[vdW-DF-C09] AlFeLa2C (P4/mmm): DOS near E_F (about ±0.4 eV) = 0.806 states/eV per atom, spin polarization near the Fermi level = -8.39 %, maximum site-projected spin moment = 1.054 Bohr magnetons
[HSE06 hybrid DFT] Pd2Mo (I4/mmm): DOS near E_F (about ±0.4 eV) = 0.579 states/eV per atom
[r2SCAN meta-GGA] In2Al2Cu2Ag (Amm2): DOS near E_F (about ±0.4 eV) = 0.345 states/eV per atom
[DFT-LDA] UNi2P2 (I4/mmm), neutral P vacancy, 25-atom cell: DOS near E_F (about ±0.4 eV) = 1.381 states/eV per atom, spin polarization near the Fermi level = 39.64 %, total spin magnetic moment of the cell = 6.223 Bohr magnetons, maximum site-projected spin moment = 1.188 Bohr magnetons
[HSE06 hybrid DFT] La5Al2Sn (I4/mcm), neutral La vacancy (14-fold site), 32-atom cell: DOS near E_F (about ±0.4 eV) = 0.793 states/eV per atom
[LAK] τ-manganese aluminum (P4/mmm), niobium at the aluminum position, doped with 25% niobium: DOS near E_F (about ±0.4 eV) = 0.386 states/eV per atom, spin polarization near the Fermi level = 1.63 %, total spin magnetic moment of the cell = 12.3 Bohr magnetons, maximum site-projected spin moment = 3.612 Bohr magnetons
[HSE06 hybrid DFT] Al2Cu2NiIrTi2 (P-4m2), cadmium at the copper position (site 1 of 2), on 1 of 8 sublattice sites: DOS near E_F (about ±0.4 eV) = 0.411 states/eV per atom
[WC] CoRu3Y2 (R-3m): DOS near E_F (about ±0.4 eV) = 1.169 states/eV per atom, spin polarization near the Fermi level = -21.95 %, maximum site-projected spin moment = 0.911 Bohr magnetons
[GFN1-xTB (tight binding)] TaZr2TiSe8 (C2/m) (remark: doubtful: it relaxed to a cell whose proportions differ from the given one's by over 8%): DOS near E_F (about ±0.4 eV) = 1.108 states/eV per atom
[DFT (PBEsol)] Cu3AsS4 (P-43m), neutral chlorine at an interstitial site, cell size N_atoms = 32: DOS near E_F (about ±0.4 eV) = 0.348 states/eV per atom
[SG4] AgAu3La2 (Fmmm), mercury at the gold position (site 1 of 2), on 1 of 18 sublattice sites: DOS near E_F (about ±0.4 eV) = 0.737 states/eV per atom
[SCAN] PtTiS4 (P-3m1), indium at the titanium position, on 1 of 4 sublattice sites: DOS near E_F (about ±0.4 eV) = 0.204 states/eV per atom
[AM05] Sc8CN3S3 (R-3m), neutral carbon on the nitrogen site, cell size N_atoms = 60: DOS near E_F (about ±0.4 eV) = 0.362 states/eV per atom
[DFT (PBEsol)] PtAuGa2 (P-3m1), neutral Ga vacancy, 36-atom cell: DOS near E_F (about ±0.4 eV) = 0.337 states/eV per atom
[r2SCAN meta-GGA] InRh2Mn (P4/mmm), cadmium at the indium position, -1% biaxial strain in the (001) plane, 1/8 doping: DOS near E_F (about ±0.4 eV) = 0.616 states/eV per atom, spin polarization near the Fermi level = 55.32 %, total spin magnetic moment of the cell = 36.55 Bohr magnetons, maximum site-projected spin moment = 3.983 Bohr magnetons
[r2SCAN meta-GGA] Nb3Si2 (P4/mbm), germanium at the silicon position, on 1 of 12 sublattice sites: DOS near E_F (about ±0.4 eV) = 0.540 states/eV per atom
[DFT-LDA] WNbSSe3 (Pmn21), chlorine at the sulfur position, on 1 of 4 sublattice sites: DOS near E_F (about ±0.4 eV) = 0.397 states/eV per atom
[r2SCAN meta-GGA] Sn3Bi2As6 (Cm), lead at the tin position (site 3 of 3), on 1 of 9 sublattice sites (remark: doubtful: this method may have relaxed the cell to another structure than the given one): DOS near E_F (about ±0.4 eV) = 0.231 states/eV per atom
[TM] B2 VRu (Pm-3m), Ca substituting for V, 12.5% Ca: DOS near E_F (about ±0.4 eV) = 1.087 states/eV per atom, spin polarization near the Fermi level = 33.22 %, total spin magnetic moment of the cell = 3.568 Bohr magnetons, maximum site-projected spin moment = 0.778 Bohr magnetons
[HSE06 hybrid DFT] ZnNiBe6 (R-3m): DOS near E_F (about ±0.4 eV) = 0.158 states/eV per atom
[r2SCAN meta-GGA] RhNbP (Pnma), neutral niobium on the rhodium site, cell size N_atoms = 24: DOS near E_F (about ±0.4 eV) = 0.513 states/eV per atom
[HSE06 hybrid DFT] La6RhSb2 (P31m), Pb substituting for Sb, 1 in 6: DOS near E_F (about ±0.4 eV) = 0.961 states/eV per atom
[LAK] Sn3ZnRh4Sr2 (P-4m2), neutral zinc on the tin site (4-fold site), cell size N_atoms = 30: DOS near E_F (about ±0.4 eV) = 0.412 states/eV per atom
[r2SCAN meta-GGA] In5Sc3 (Cmmm), neutral indium vacancy (site 2 of 3), cell size N_atoms = 32: DOS near E_F (about ±0.4 eV) = 0.613 states/eV per atom